- ordered CrAs0.75P0.25 (space group Pmm2, orthorhombic): r2SCAN elastic stiffness constant C11 190 GPa, elastic stiffness constant C12 78.8 GPa, elastic stiffness constant C13 59.8 GPa, elastic stiffness constant C22 157 GPa, elastic stiffness constant C23 87.6 GPa, elastic stiffness constant C33 155 GPa
- Y4Ru3Zn (space group P4/mmm, tetragonal): r2SCAN formation energy -0.4 eV atom⁻¹
- LaAuIn3 (space group I4mm, tetragonal): r2SCAN D(EF) with spin-orbit interaction 0.27 per eV per atom
- VPt6Sb (space group P4/mmm, tetragonal): r2SCAN Sb 5p orbital occupancy per atom 3.1, occupied Sb 5p band centre relative to EF -5.88 eV
- CuMnFeS4 (space group P4122): r2SCAN largest magnetic moment from the spin density integrated over an atomic sphere 3.60 μB, avg. spin splitting (VBM − 1 eV to VBM) 0.045 eV, average spin splitting in the lowest 1 eV of unoccupied states 0.033 eV, maximum spin polarisation of the current 28 %, energy change from the most favourable altermagnetic order to the most favourable competing order 1.9 meV per magnetic atom
- ZrCo4Au (space group F-43m, cubic): r2SCAN L* (CIELAB colour) 79, CIELAB a* (+ red, − green) 2, b* coordinate in CIELAB colour space 1, C* 2
- NaCoRhF6 (space group P312, trigonal): r2SCAN+U shifted to the HSE06 gap static refractive index n(0) 1.57, ion-clamped dielectric constant 2.47, RI at 589 nm 1.59, Δn (long-wavelength limit) 0.067, birefringence value (Δn) at λ = 589 nm 0.073, Vd 45
- ZnMnCr4Se8 (space group F-43m, cubic): HSE06 computed smallest direct gap 1.81 eV